| Compound | Case | Theory | Remark | ¹⁷O isotropic hyperfine coupling constant [MHz] | Axial component of the ¹⁷O hyperfine tensor, (A∥ − A_iso)/2 [MHz] | ¹⁷O quadrupole coupling constant [MHz] | ∫(ρ↑ − ρ↓) dV over the atom's Voronoi cell [electrons] |
|---|---|---|---|---|---|---|---|
| α-quartz SiO₂ | Al atom occupying a Si lattice site (Al_Si), charge 0, spin 1/2, about C1 symmetry, nucleus: O with 1 Si at 1.59 Å and 1 Al at 1.69 Å, 2.76 Å from the atom with the most spin | DD-PBE0 on HSE06 geometries | HSE06, which gave the structure, may spread the hole too far | -2.18 | -4.51 | -3.75 | 0.023 |
| monoclinic HfO₂ | Ti atom occupying a Hf lattice site (Ti_Hf), charge +1, spin 1/2, about C1 symmetry, nucleus: O with 1 Ti at 2.07 Å and 2 Hf at 2.23 to 2.27 Å, with the most spin | DD-PBE0 on HSE06 geometries | - | -45.9 | -120 | -13.5 | 0.807 |